DFT results

Task: estimate the r2SCAN+rVV10 result for MeSH adsorbed on dried amorphous SiO2, with strained, exposed Si and 1.4 free OH per nm² (coverage 0.69 per nm², intact) (remark: this method missed its lab check; one small patch, and a learned potential made the glass; the surface is metastable, as it has a lower form).
Answer: adsorption energy (negative if bound) -0.98 eV

Task: estimate the rev-vdW-DF2//r2SCAN+rVV10 result for ZrCp(NMe2)3 adsorbed on bare rutile TiO2(110) (coverage 0.87 per nm², intact) (remark: not checked against measurements; depends on the slab's thickness; at best metastable, as a reacted form is lower in r2SCAN+rVV10).
Answer: adsorption energy (negative if bound) -1.16 eV

Task: estimate the RPBE-D3//r2SCAN+rVV10 result for SiH2(NMe2)2 adsorbed on Si(100)-(2×1), with one OH and one H on each dimer, and every OH on the same side of the row (coverage 0.85 per nm², intact) (remark: not checked against measurements).
Answer: adsorption energy (negative if bound) -0.81 eV

Task: estimate the HSE06-D3//r2SCAN+rVV10 result for HCl adsorbed on hydroxylated α-Al2O3(0001), with 15.3 bridging OH per nm² (coverage 0.73 per nm², intact) (remark: not checked against measurements; at best metastable, as a reacted form is lower in r2SCAN+rVV10).
Answer: adsorption energy (negative if bound) -0.51 eV

Task: estimate the r2SCAN+rVV10//rev-vdW-DF2 result for NH3 adsorbed on Mo(110) precovered with 3.6 Br per nm² (1.12 nm² cell) (remark: the same calculation in rev-vdW-DF2 missed its lab check on clean surfaces).
Answer: adsorption energy E_ads (negative = bound) -1.18 eV and adsorption energy penalty vs. the clean surface (positive = weaker binding) 0.03 eV

Task: estimate the rev-vdW-DF2 result for phenol adsorbed on bare Ru(0001) (coverage 0.99 per nm², intact) (remark: the same calculation in r2SCAN+rVV10 missed its lab check).
Answer: adsorption energy (negative if bound) -2.55 eV

Task: estimate the r2SCAN+rVV10 result for Mo(CO)6 adsorbed on amorphous HfO2 with 6.7 OH per nm² (coverage 0.84 per nm², intact) (remark: not checked against measurements; one small patch, and a learned potential made the glass).
Answer: adsorption energy (negative if bound) -0.75 eV